Calculated properties

According to RPBE//rev-vdW-DF2, Al(N(CH3)2)(Me-amd) adsorbed on Al/Cu-terminated θ-CuAl2(101) (Me-amd: N,N'-dimethylacetamidinate) (remark: the same calculation in rev-vdW-DF2 missed its lab check) has a formation energy relative to Al(s), CH4(g), NH3(g) and H2(g) of 5.92 eV.
According to DFT-r2SCAN, an In vacancy in the interfacial region of pseudomorphic In0.5Ga0.5As on InP(001) (2.2 Å into the In0.5Ga0.5As from interface 1, at a site bonded to 4 As, Fermi level at the VBM of In0.5Ga0.5As, against tetragonal In) (remark: one site in one model; a nearby site is lower; a lower state of another sort isn't counted; not checked against measurements) has a ΔEf, charge state -3 of 4.11 eV.
At the DFT-HSE06 level, interstitial O near the interface of SiO2 on Si3N4 (1.4 Å into the amorphous Si3N4 from interface 2, bonded to 2 Si at charge +2, bonded to 2 Si at charge -2, Fermi level at the VBM of amorphous Si3N4, against O2 molecules) (remark: one site in one model; includes a wider rearrangement of the stack; its depth differs with its charge; not checked against measurements) shows a ΔEf, charge state +1 of -0.89 eV.
According to rev-vdW-DF2, O adatom on Rh(211) with 1.7 MeCp per nm² preadsorbed (supercell area of 1.78 nm²) (remark: this method missed its lab check on clean surfaces; the layer has a lower arrangement that the search missed) has a reaction energy of formation from gaseous H2O and gaseous H2 of 0.07 eV.
According to DFT-r2SCAN, interstitial C close to the interface of a nitrided SiO2 layer on 4H-SiC(11-20) (0.1 Å into the amorphous SiO2 from interface 2, bonded to 1 H + 1 N + 1 Si at charge +2, bonded to 1 O + 2 Si at charge -2, Fermi level at the VBM of 4H-SiC, against graphite) (remark: one site in one model; includes a wider rearrangement of the stack; its rebonding leaves an atom further out short of a bond; not checked against measurements) has a ΔEf, charge state -1 of 6.75 eV.
At the DFT-HSE06 level, H_i near the SiO2/GaN(1-100) interface (3.3 Å into the amorphous SiO2 from interface 1, bonded to 1 O at charge +1, bonded to 1 Si at charge -1, Fermi level at the VBM of GaN, against H2 molecules) (remark: one site in one model; its depth differs with its charge; not checked against measurements) shows a ΔEf, charge state +1 of -2.31 eV.
According to DFT-r2SCAN, substitutional Ga on an Hf site near the amorphous HfO2/amorphous InGa3Zn2O8 interface (1.9 Å into the amorphous HfO2 from interface 1, at a site bonded to 6 O, Fermi level at the VBM of amorphous InGa3Zn2O8, against α-Ga and hcp Hf) (remark: one site in one model; not converged with the cell's size; not checked against measurements) has a ΔEf, charge state +1 of 5.85 eV.
According to DFT-HSE06, the Ga_Si defect near the interface of Si3N4 with the polar faces of Al0.25Ga0.75N (2.8 Å into the amorphous Si3N4 from interface 2, the N face, (000-1), of Al0.25Ga0.75N against Si3N4, at a site bonded to 4 N, Fermi level at the VBM of Al0.25Ga0.75N, against α-Ga and Si) (remark: one site in one model; a hybrid's energy for a metal is a doubtful reference; not checked against measurements) has a ΔEf, charge state -2 of 7.40 eV.
According to DFT-HSE06, interstitial O near the interface of Si4O5N2 on Si(001) (0.1 Å into the amorphous Si4O5N2 from interface 1, bonded to 2 Si at charge 0, bonded to 2 Si at charge -2, Fermi level at the VBM of Si, against O2 molecules) (remark: one site in one model; not checked against measurements) has a ΔEf, charge state 0 of -3.87 eV.
According to r2SCAN+rVV10//rev-vdW-DF2, H adatom on Mo(321) precovered with 6.3 I atoms per nm² (supercell area of 1.11 nm²) (remark: the same calculation in rev-vdW-DF2 missed its lab check on clean surfaces) has a formation energy w.r.t. H2 gas of -0.72 eV and a weakening of adsorption relative to the clean surface (positive if weaker) of 0.17 eV.
According to HISS, a Ge vacancy near the interface of Al2O3 on Ge(001) (4.7 Å into the Ge from interface 1, the upper (001) face of Ge against Al2O3, at a site bonded to 4 Ge, Fermi level at the VBM of Ge, against Ge) (remark: one site in one model; includes a wider rearrangement of the stack; not converged with the cell's size; not checked against measurements) has a ΔEf, charge state -4 of 5.67 eV.
At the optB88-vdW//rev-vdW-DF2 level, Ir(C2H4)2Cp adsorbed on Ir(111) precovered with 1.2 (Cp) per nm² (1.61 nm² cell) (remark: the same calculation in rev-vdW-DF2 missed its lab check on clean surfaces) shows a formation energy (against Ir(C2H4)2Cp(g)) of -1.04 eV.
At the r2SCAN+rVV10//rev-vdW-DF2 level, Cu(CH3C(O)CHC(CH2)O) adsorbed on Al/Cu-terminated η2-CuAl(001) (axes b < c < a) (remark: the same calculation in rev-vdW-DF2 missed its lab check) shows a formation energy relative to Cu(s), CH4(g), H2O(g) and H2(g) of 3.94 eV.
According to DFT-r2SCAN, an As vacancy near the interface of Al2O3 on cation-terminated In0.5Ga0.5As(001) (4.9 Å into the In0.5Ga0.5As from interface 1, the upper cation-terminated (001) face of In0.5Ga0.5As against Al2O3, at a site bonded to 2 Ga + 2 In, Fermi level at the VBM of In0.5Ga0.5As, against grey As) (remark: one site in one model; the defect moves or rebonds away from this site; not checked against measurements) has a ΔEf, charge state -3 of 5.15 eV.
At the DFT-HSE06 level, V_O near the interface of m-ZrO2 (001) over amorphous SiO2 (5.9 Å into the monoclinic ZrO2 from interface 2, at a site bonded to 3 Zr, Fermi level at the VBM of monoclinic ZrO2, against O2 molecules) (remark: one site in one model; not checked against measurements) shows a ΔEf, charge state +2 of -1.72 eV, a ΔEf, charge state +1 of 2.06 eV, a ΔEf, charge state 0 of 6.22 eV, a ΔEf, charge state -1 of 11.28 eV and a ΔEf, charge state -2 of 16.49 eV.
According to HISS, interstitial O near the interface of nitrided SiO2 on Si(110) (1.9 Å into the Si from interface 1, bonded to 2 Si at charge 0, Fermi level at the VBM of Si, against O2 molecules) (remark: one site in one model; not checked against measurements) has a ΔEf, charge state 0 of -2.97 eV.
At the r2SCAN+rVV10//rev-vdW-DF2 level, WF adsorbed on the silicon-terminated (112) face of tetragonal WSi2 already covered with 9.6 oxygen atoms per square nanometer (supercell area of 1.24 nm²) (remark: the same calculation in rev-vdW-DF2 missed its lab check on clean surfaces; the surface itself rearranges; the layer rearranges into a lower form than its reference; an adsorbed state may be short-lived; the search may have missed a lower arrangement of the layer; may include a further rebuilding of the surface) shows a formation energy (reference species: W(s), HF(g), H2(g)) of -0.49 eV and a weakening of adsorption relative to the clean surface (positive if weaker) of 0.42 eV.
At the r2SCAN+rVV10//rev-vdW-DF2 level, CH3N(CH)CHCH on the mixed cobalt/silicon-terminated CoSi2 (110) surface (remark: the same calculation in rev-vdW-DF2 missed its lab check) shows an E_f [CH4(g)/NH3(g)/H2(g) reference] of 4.18 eV.
At the optB88-vdW//rev-vdW-DF2 level, cyclo[CH(SiH)CHCHCHCH] adsorbed on Si-terminated Mo5Si3(110) (remark: the same calculation in rev-vdW-DF2 missed its lab check) shows an E_f [SiH4(g)/CH4(g)/H2(g) reference] of 4.43 eV.
According to HISS, In on As's site near the interface of HfO2 on In-terminated InAs(001) (1.1 Å into the InAs from interface 2, the lower cation-terminated (001) face of InAs against HfO2, at a site bonded to 4 In, Fermi level at the VBM of InAs, against tetragonal In and grey As) (remark: one site in one model; a hybrid's energy for a metal is a doubtful reference; not checked against measurements) has a ΔEf, charge state 0 of 2.07 eV, a ΔEf, charge state -1 of 2.80 eV and a ΔEf, charge state -2 of 3.67 eV.
According to optB88-vdW//rev-vdW-DF2, SiH3 on Si-terminated NiSi2(111) with a preadsorbed CH2CHCH2 density of 5.2 × 10¹⁴ cm⁻² (supercell area of 1.15 nm²) (remark: the same calculation in rev-vdW-DF2 missed its lab check on clean surfaces; the surface itself rearranges; the layer has a lower arrangement that the search missed; the search may have missed a lower arrangement of the layer) has a reaction energy of formation from gaseous SiH4 and gaseous H2 of -0.11 eV and a weakening of adsorption relative to the clean surface (positive if weaker) of 0.56 eV.
At the HISS level, H_i near the HfO2/GaAs(110) interface (1.9 Å into the GaAs from interface 2, the lower (110) face of GaAs against HfO2, bonded to 1 As + 1 Ga at charge +1, bonded to 1 Ga at charge -1, Fermi level at the VBM of GaAs, against H2 molecules) (remark: one site in one model; its depth differs with its charge; not checked against measurements) shows a ΔEf, charge state +1 of 0.63 eV.
At the DFT-HSE06 level, interstitial oxygen near the interface of an Al2O3 layer on Ga-terminated GaAs(001) (6.2 Å into the amorphous Al2O3 from interface 1, the upper cation-terminated (001) face of GaAs against Al2O3, bonded to 1 Al + 1 O at charge 0, bonded to 3 Al at charge -2, Fermi level at the VBM of GaAs, against O2 molecules) (remark: one site in one model; the defect moves or rebonds away from this site; not converged with the cell's size; its depth differs with its charge; not checked against measurements) shows a ΔEf, charge state -2 of -0.06 eV.
At the DFT-HSE06 level, F_O in a-InGaZnO4 (site: O, original coordination: 3 In (2.05, 2.06, 2.12 Å), Fermi level: CBM, reference states: ½F2 and ½O2) (remark: a learned potential made the glass; not checked against measurements; one site in one model; includes a lasting rearrangement of the glass) shows a ΔEf (charge -1) of 1.27 eV.
At the HISS level, oxygen interstitial near the heterointerface of an amorphous ZrO2 film on amorphous Al2O3 (0.2 Å into the amorphous Al2O3 from interface 2, bonded to 1 Al + 1 O + 2 Zr at charge 0, bonded to 2 Al + 1 Zr at charge -2, Fermi level at the VBM of amorphous ZrO2, against O2 molecules) (remark: one site in one model; the defect moves or rebonds away from this site; not converged with the cell's size; its depth differs with its charge; not checked against measurements) shows a ΔEf, charge state -2 of 5.72 eV.
At the DFT-r2SCAN level, interstitial O in non-crystalline Ga-Zn oxide of metal ratio Ga:Zn = 1:5 (at a site where it rests at charge 0 as a peroxide ion, with O bonded to Ga at 1.93 Å, Zn at 2.03 Å, Zn at 2.18 Å, and O bonded to Zn at 2.07 Å, Ga at 2.25 Å, Fermi level at the conduction band minimum, against ½O2) (remark: a learned potential made the glass; not checked against measurements, and a related check on crystals missed; a single hole may be bound too weakly; one site in one model; includes a lasting rearrangement of the glass) shows a ΔEf (charge -1) of -0.36 eV.
At the optB88-vdW//rev-vdW-DF2 level, Ni(cyclo[CCHCHCHCH]) adsorbate on the Al-terminated Ni2Al3(10-11) slab (remark: the same calculation in rev-vdW-DF2 missed its lab check) shows a formation energy (reference species: Ni(s), CH4(g), H2(g)) of 4.18 eV.
According to rev-vdW-DF2, SiH3SiH2SiH2 adsorbed on Ru/Si-terminated CsCl-type RuSi(110) precovered with 3.1 PF3 per nm² (0.97 nm² cell) (remark: this method missed its lab check on clean surfaces; an adsorbate has partly split) has a reaction energy of formation from gaseous SiH4 and gaseous H2 of -2.22 eV and a weakening of adsorption relative to the clean surface (positive if weaker) of 1.11 eV.
According to optB88-vdW//rev-vdW-DF2, Zr(N(CH3)2)3 adsorbed on Al-terminated D023-ZrAl3(110) (remark: the same calculation in rev-vdW-DF2 missed its lab check) has a formation energy relative to Zr(s), CH4(g), NH3(g) and H2(g) of 1.62 eV.
At the optB88-vdW//rev-vdW-DF2 level, SiH3SiHSiH3 on Co/Si-terminated CoSi(100) with preadsorbed Cp (1.9 nm⁻²) (supercell area of 1.56 nm²) (remark: the same calculation in rev-vdW-DF2 missed its lab check on clean surfaces) shows a reaction energy of formation from gaseous SiH4 and gaseous H2 of -2.80 eV.
At the HISS level, an Al vacancy in the interfacial region of pseudomorphic Al0.5Ga0.5N on GaN(0001) (1.6 Å into the Al0.5Ga0.5N from interface 1, the Ga face, (0001), of GaN against Al0.5Ga0.5N, at a site bonded to 4 N, Fermi level at the VBM of GaN, against fcc Al) (remark: one site in one model; a hybrid's energy for a metal is a doubtful reference; not checked against measurements) shows a ΔEf, charge state 0 of 9.99 eV, a ΔEf, charge state -1 of 11.65 eV, a ΔEf, charge state -2 of 13.83 eV and a ΔEf, charge state -3 of 16.45 eV.
At the r2SCAN+rVV10//rev-vdW-DF2 level, Ru(cyclo[CCHCHCHCHCH])/RuAl(110) (mixed Al/Ru termination) (remark: the same calculation in rev-vdW-DF2 missed its lab check; an adsorbate's ring lies on the surface, and has nearly left its metal; the slab's lower magnetic state isn't used) shows a formation energy (reference species: Ru(s), CH4(g), H2(g)) of 6.75 eV.